DFT results

ωB97X-D3(BJ) predicts that gaseous BMeF2 (name: difluoro(methyl)borane) has a distance between the boron and carbon atoms of 1.562 Å, a central atom–ligand distance d(B–F) of 1.330 Å, a smallest angle between B–C and B–F bonds at the same B atom of 122 °, a maximum C-B-F angle of 123 ° and a θ_F-B-F of 116 °. PBE0-D3(BJ) gives gaseous BMe2(OMe) a r(B-C) between the central atom and the ligand of 1.568 Å, a r(B-O) between the central atom and the ligand of 1.361 Å, an IAO net atomic charge on the central boron atom of 0.49 e and a net atomic charge of the central boron atom by Bader partitioning of 2.12 e. ωB97X-D3(BJ) predicts that gaseous BEtCl2 (name: dichloro(ethyl)borane) has a central atom–ligand distance d(B–C) of 1.561 Å, a central atom–ligand distance d(B–Cl) of 1.751 Å, a smallest angle between B–C and B–Cl bonds at the same B atom of 120 °, a maximum C-B-Cl angle of 123 ° and a θ_Cl-B-Cl of 117 °. PBE0-D3(BJ) gives gaseous [B(nPr)3]2 a r(B-C) between the central atom and the ligand of 1.571 Å, an IAO net atomic charge on the central boron atom of 0.36 e, a net atomic charge of the central boron atom by Bader partitioning of 1.99 e and a distance between the two central atoms of 3.908 Å. ωB97X-D3(BJ) gives gaseous BMe2(O2CH)⁻ (doublet, anion of: (formato)dimethylborane) (remark: the ion is at best metastable) a central atom–ligand distance d(B–C) of 1.623 Å, a central atom–ligand distance d(B–O) of 1.547 Å, a θ_C-B-C of 115 °, a smallest angle between B–C and B–O bonds at the same B atom of 112 °, a maximum C-B-O angle of 114 ° and a θ_O-B-O of 87 °. ωB97X-D3(BJ) predicts that the product complex of the gas-phase ligand exchange Zn(C2H5)2 + BH3 → ZnH(C2H5) + BH2CH2CH3 (singlet) has a d(B–C) for the bond formed by the reaction of 1.61 Å and a bond order (Mayer) of the B–C bond formed on going from reactants to products of 1.09. ωB97X-D3(BJ) gives a gas-phase ligand-exchange intermediate (reactants B(CH₃)₃ + Zn(C₂H₅)₂, products B(CH₂CH₃)(CH₃)₂ + Zn(C₂H₅)(CH₃)) (singlet state, old and new bonds both present) a length of the B–C bond that is cleaved in the reaction of 1.72 Å, a MBO of the B–C bond that breaks in the reaction of 0.94, a length of the Zn–C bond that is cleaved in the reaction of 2.32 Å, a MBO of the Zn–C bond that breaks in the reaction of 0.20, a d(B–C) for the bond formed by the reaction of 1.70 Å and a bond order (Mayer) of the B–C bond formed on going from reactants to products of 0.93. ωB97X-D3(BJ) predicts that gaseous BMe(NMe2)⁻ (singlet, anion of: (dimethylamido)(methyl)boron) (remark: more diffuse functions might bind the anion more; the ion is at best metastable) has a central atom–ligand distance d(B–C) of 1.619 Å, a distance between the boron and nitrogen atoms of 1.438 Å and a bond angle ∠(C–B–N) of 113 °.